Calculated properties

## silver aluminum oxide(110) surface (space group I-42d), thickness t = 7.0 Å
PBEsol results
ionisation energy: 6.04 eV

## Cs2YbCl4 (space group I4/mmm), (100) surface, 5.3 Å film
r2SCAN results
ionisation energy: 1.76 eV

## LiSnBr<sub>3</sub>(010) surface (space group P2<sub>1</sub>/m), thickness t = 6.5 Å
MS-PBEl results
ionisation energy: 5.89 eV

## AsP<sub>3</sub>, Te-on-As substitution in a sheet, 1 out of 12
r2SCAN+rVV10 results
remark: doubtful
ionisation energy: 5.21 eV

## CsAu2P (space group Cmcm), (010) surface, 14.4 Å film
HSE06 results
ionisation energy: 3.46 eV

## In<sub>2</sub>AlN<sub>3</sub>(100) surface (space group I-4m2), thickness t = 5.1 Å
r2SCAN results
ionisation energy: 5.15 eV

## Pt<sub>3</sub>Se<sub>4</sub>Te<sub>2</sub>, 2D slab
PBEsol results
remark: doubtful
ionisation energy: 5.04 eV

## Ag<sub>3</sub>Te(10-10) surface (space group P6<sub>3</sub>/mmc), thickness t = 10.7 Å
r2SCAN results
ionisation energy: 4.63 eV

## ordered WS<sub>1.5</sub>Se<sub>0.5</sub> (space group Cm), 2D slab, 2 monolayers
LDA results
remark: doubtful
ionisation energy: 5.83 eV

## CaAg<sub>2</sub>SiSe<sub>4</sub>(100) surface (space group I222), thickness t = 10.6 Å
MS-PBEl results
ionisation energy: 5.12 eV

## indium sesquioxide(11-20) surface (space group R-3), thickness t = 11.1 Å
TM results
ionisation energy: 6.75 eV
observed: In2O3 (Ia-3): ionisation energy 8.15 eV

## AsP (space group C2/m), 2D slab, 2 monolayers
rVV10 results
ionisation energy: 5.33 eV

## yttrium orthoniobate(010) surface (space group P2/c), thickness t = 10.8 Å
r2SCAN results
ionisation energy: 7.33 eV

## Mo2SSeTe2 (space group Cm), sheet, 1 layer
SCAN+rVV10 results
remark: doubtful
ionisation energy: 5.27 eV

## YFBr<sub>2</sub>, neutral Br vacancy in a sheet, supercell size: 36 atoms
PBEsol results
ionisation energy: 3.76 eV

## Mo<sub>3</sub>Re<sub>2</sub>S<sub>10</sub> (space group Cm), 2D slab, 1-layer
r2SCAN+D3(BJ) results
ionisation energy: 4.60 eV

## ZnTeMoO<sub>6</sub> (space group P2<sub>1</sub>2<sub>1</sub>2), 2D slab, 2 monolayers
TM results
ionisation energy: 7.80 eV

## Pb5S3SeTe (space group Imm2), (100) surface, 4.3 Å film
HISS+SOC results
ionisation energy: 4.72 eV

## Sn<sub>5</sub>S<sub>6</sub>(010) surface (space group C2/m), thickness t = 16.9 Å
BEEF-vdW results
ionisation energy: 5.19 eV

## KNa<sub>2</sub>P(010) surface (space group Pmmn), thickness t = 6.4 Å
vdW-DF3-opt2 results
ionisation energy: 2.93 eV

## In<sub>5</sub>PAs<sub>3</sub>Sb(010) surface (space group Imm2), thickness t = 8.7 Å
HSE06 results
ionisation energy: 5.07 eV

## Sr<sub>2</sub>La<sub>2</sub>O<sub>5</sub>(001) surface (space group Cmce), thickness t = 10.2 Å
r2SCAN results
ionisation energy: 3.97 eV

## SrAu<sub>2</sub>SiSe<sub>4</sub>(100) surface (space group I222), thickness t = 9.8 Å
SCAN+rVV10 results
ionisation energy: 5.31 eV

## PbAt2 (space group R-3m), sheet, 2 layers
HISS+SOC results
ionisation energy: 5.63 eV